Calculated properties

Within r²SCAN, gallium aluminum oxide (Ga₂Al₃O₈) (C2/m) ((010) biaxial strain, ε = -2%) is found to have a lowest optical phonon at the zone centre (negative if imaginary) of 160.9 cm⁻¹.
the W-Rh-Co compound W₂RhCo (I4/mmm) was studied in MACE-MPA-0 (machine-learned potential), where its lowest optical phonon at the zone centre (negative if imaginary) equals 117.5 cm⁻¹.
Cu2CdSiSe4 (Pmn21) (+2% uniaxial strain along [100]) was studied in HSE, where its lowest optical phonon at the zone centre (negative if imaginary) equals 42.87 cm⁻¹.
copper oxide (CuO) (P4₂/mmc) ((100) biaxial strain, ε = +4.5%) was studied in vdW-DF-cx, where its lowest optical phonon at the zone centre (negative if imaginary) equals 153.1 cm⁻¹.
W2IrRu (I4/mmm) was studied in r²SCAN, where its lowest optical phonon at the zone centre (negative if imaginary) equals 127.8 cm⁻¹.
Within PET-OMat-S (machine-learned potential), Ag₂PS₄ (I4̄2m) is found to have a lowest optical phonon at the zone centre (negative if imaginary) of 15.73 cm⁻¹.
Within PET-MAD-S 1.6 (machine-learned potential), sodium aluminum molybdenum oxide (NaAlMo₂O₈) (P3̄m1) is found to have a lowest optical phonon at the zone centre (negative if imaginary) of 39.44 cm⁻¹.
CaK₂H₃F (Immm) was studied in GGA-PBEsol, where its lowest optical phonon at the zone centre (negative if imaginary) equals 66.62 cm⁻¹, its mean electronic relative permittivity equals 2.768 and its long-wavelength refractive index (mean over directions) equals 1.664.
CuGa3As2Se2 (P-4m2) was studied in HSE, where its lowest optical phonon at the zone centre (negative if imaginary) equals 58.47 cm⁻¹.
AlV₂C MAX phase (P6₃/mmc) (-1.5% biaxial (112̄0) strain at constant perpendicular cell length) was studied in MACE-MPA-0 (machine-learned potential), where its lowest optical phonon at the zone centre (negative if imaginary) equals 111.1 cm⁻¹.
Within HSE, HfFeIrTl (F-43m) is found to have a lowest optical phonon at the zone centre (negative if imaginary) of 142.8 cm⁻¹.
Within HSE, the Mg-Ti-Cu compound MgTi₂Cu₃ (P4/mmm) (fixed MgTi₂Pd₃ cell) (remark: doubtful) is found to have a lowest optical phonon at the zone centre (negative if imaginary) of 88.73 cm⁻¹.
KBSiS4 (I-4) was studied in GGA-PBEsol, where its lowest optical phonon at the zone centre (negative if imaginary) equals 69.69 cm⁻¹, its mean electronic relative permittivity equals 4.978, its mean lattice thermal conductivity at 300 K equals 2.062 W/(m K), its lattice thermal conductivity across the c axis at 300 K equals 2.382 W/(m K), its lattice thermal conductivity along the c axis at 300 K equals 1.422 W/(m K) and its mean lattice thermal conductivity at 300 K with a single isotope of each element equals 2.066 W/(m K).
zirconium cobalt germanide (ZrCoGe) (P4/nmm) was studied in MACE-MPA-0 (machine-learned potential), where its lowest optical phonon at the zone centre (negative if imaginary) equals 118.4 cm⁻¹.
Within PET-MAD-S 1.6 (machine-learned potential), LuK₃BrCl₅ (P1) is found to have a lowest optical phonon at the zone centre (negative if imaginary) of 35.83 cm⁻¹.
ordered Cs₀.₅Rb₀.₅H₂N (Pm) was studied in GGA-PBEsol, where its lowest optical phonon at the zone centre (negative if imaginary) equals 41.53 cm⁻¹, its mean electronic relative permittivity equals 2.955 and its long-wavelength refractive index (mean over directions) equals 1.719.
Hg₆S₃SeTe₂ (C2/m) was studied in PET-OMat-S (machine-learned potential), where its lowest optical phonon at the zone centre (negative if imaginary) equals -132.1 cm⁻¹.
Within GFN1-xTB (tight binding), Zr3S2Se4 (P-3m1) (-2% biaxial strain in the (0001) plane) (remark: doubtful: it relaxed to a cell whose proportions differ from the given one's by over 8%) is found to have a lowest optical phonon at the zone centre (negative if imaginary) of 18.05 cm⁻¹.
AlIn₃NP₃ (Cm) was studied in GFN1-xTB (tight binding), where its lowest optical phonon at the zone centre (negative if imaginary) equals 41.89 cm⁻¹.
MgPtPd2 (P4/mmm) was studied in GGA-PBEsol, where its lowest optical phonon at the zone centre (negative if imaginary) equals 129.4 cm⁻¹, its resistivity from phonons at 300 K (in the basal plane) equals 12.94 μΩ cm, its resistivity from phonons at 300 K (along c) equals 10.09 μΩ cm, its electron-phonon coupling constant λ equals 0.378 and its electrons' mean free path at 300 K equals 7.746 nm.
Cs2AlH5 (P4/mmm) was studied in PBEsol+D3(BJ), where its lowest optical phonon at the zone centre (negative if imaginary) equals 57.95 cm⁻¹.
Within MACE-MPA-0 (machine-learned potential), orthorhombic SnS (Pnma) ((001) biaxial strain, ε = -1.5%) is found to have a lowest optical phonon at the zone centre (negative if imaginary) of 32.09 cm⁻¹.
Within HSE, the Ca-Cu-Al compound CaCuAl₆ (P4/mmm) is found to have a lowest optical phonon at the zone centre (negative if imaginary) of 98.72 cm⁻¹.
Within PET-OMat-S (machine-learned potential), the V-Co-Ni compound V₂Co₃Ni (Cmmm) is found to have a lowest optical phonon at the zone centre (negative if imaginary) of 131.3 cm⁻¹.
Cu₂AgSbTe₄ (I4̄2m) (under 6 GPa) was studied in r²SCAN, where its lowest optical phonon at the zone centre (negative if imaginary) equals 20.67 cm⁻¹.
Within PET-OMat-S (machine-learned potential), CaAu2GeS4 (I222) (on the lattice of CaAg2GeS4) is found to have a lowest optical phonon at the zone centre (negative if imaginary) of 21.04 cm⁻¹.
Within HSE, Cs2TiSe3 (Cmcm) (-1% biaxial strain in the (010) plane) is found to have a lowest optical phonon at the zone centre (negative if imaginary) of 25.52 cm⁻¹.
Within GGA-PBEsol, lanthanum tantalum carbide (LaTaC₂) (R3̄m) is found to have a lowest optical phonon at the zone centre (negative if imaginary) of 111.7 cm⁻¹, a resistivity from phonons at 300 K (in the basal plane) of 45.37 μΩ cm, a resistivity from phonons at 300 K (along c) of 35.01 μΩ cm, an electron-phonon coupling constant λ of 0.349 and an electrons' mean free path at 300 K of 6.572 nm.
Within PET-OMat-S (machine-learned potential), SiGe4C (P3m1) (at 1.5 GPa) is found to have a lowest optical phonon at the zone centre (negative if imaginary) of 61.42 cm⁻¹.
the Hf-Mo compound Hf₃Mo (Immm) (fixed Ti₃Mo cell) was studied in GGA-PBEsol, where its lowest optical phonon at the zone centre (negative if imaginary) equals 49.65 cm⁻¹.
Within GGA-PBEsol, ordered Ba₀.₅Sr₀.₅CuGa (P3̄m1) is found to have a lowest optical phonon at the zone centre (negative if imaginary) of 56.91 cm⁻¹, a resistivity from phonons at 300 K (in the basal plane) of 30.91 μΩ cm, a resistivity from phonons at 300 K (along c) of 65.39 μΩ cm, an electron-phonon coupling constant λ of 0.629 and an electrons' mean free path at 300 K of 3.933 nm.
NaLaSeTe (R3̄m) was studied in SevenNet-l3i5 (machine-learned potential), where its lowest optical phonon at the zone centre (negative if imaginary) equals 42.88 cm⁻¹.